HfIn2 [Cmmm], (010) surface, 13.5 Å film
functional: r2SCAN meta-GGA
surface energy σ: 1.19 J m-2

Ba2CaTaO6 [C2/m, #12]
functional: DFT (PBEsol)
unit-cell parameter a: 10.31 Å
unit-cell edge length b: 5.940 Å
lattice constant c: 6.016 Å
D_calc: 6.532 g/cm³
average nearest-neighbor distance: 2.151 Å
lattice parameter β (conventional cell): 125.3 deg

ordered Ta0.5Nb0.5S2 [Pm, #6]
functional: r2SCAN+rVV10
remark: doubtful: the cells may differ in a second way, such as a distortion that only some of them made, so their differences needn't come from the stated change
electronic density of states near the Fermi level (within about 0.4 eV): 0.612 states/eV per atom

V3NiPt [Cmcm, #63]
functional: PET-OMat-S (machine-learned potential)
remark: doubtful: the cell and its end members may not have kept one structure
formation energy referenced to the I4/mmm phases of V3Ni2 and V3Pt2: -26.20 meV/atom

CoAu3Cu2Sn6 [C2/m, #12]
functional: r2SCAN meta-GGA
unit-cell parameter a: 13.06 Å
unit-cell edge length b: 4.186 Å
lattice constant c: 8.918 Å
D_calc: 10.15 g/cm³
average nearest-neighbor distance: 2.628 Å
lattice parameter β (conventional cell): 91.26 deg

Ba5Mg [C2/m, #12]
functional: HSE06 hybrid DFT
remark: doubtful: it includes the strain energy of another functional's geometry
formation energy from the elements: 0.04 eV per atom

Bi3InTe6 [Cmc21, #36], (110) facet, 9.6 Å film
functional: HISS
calculated electronic band gap: 1.59 eV

TiNi4Cu3 [I4/mmm], (100) surface, 3.6 Å film
functional: PET-OMat-S (machine-learned potential)
surface energy σ: 2.00 J m-2

Ti6MnP2 [P-62m], (10-10) surface, 11.7 Å film
functional: DFT (PBEsol)
electronic density of states near the Fermi level (within about 0.2 eV): 0.989 states/eV per atom
spin polarization P close to the Fermi level: 16.20 %
maximum local spin moment: 0.410 μB

YbHg [Pm-3m], (110) surface, 13.0 Å film
functional: DFT (PBEsol)
work function Φ: 3.36 eV

NbPt8 [I4/mmm, #139], (001) facet, 3.9 Å film
functional: r2SCAN+SOC
work function Φ: 5.51 eV

Ag4Zn [C2/m], Pt substituting for Ag, 1 in 24
functional: WC
remark: doubtful: it includes the strain energy of another functional's geometry
substitution energy E_sub: -0.37 eV

neptunium (Np) [P4/nmm, #129], (100) facet, 6.8 Å film
functional: r2SCAN meta-GGA
surface energy σ: 1.90 J m-2

Ni3In [P63/mmc, #194], arsenic incorporated on the nickel sublattice, 1 in 18
functional: r2SCAN meta-GGA
unit-cell parameter a: 5.362 Å
lattice constant c: 4.159 Å
relative change in volume per atom: 2.445 %

HfZrTiSe6 [P312, #149]
functional: r2SCAN meta-GGA
calculated electronic band gap: 0.30 eV

SnHg3Se4 [I-42m], (100) surface, 15.7 Å film
functional: rMS-RPBEl
ionisation energy: 4.54 eV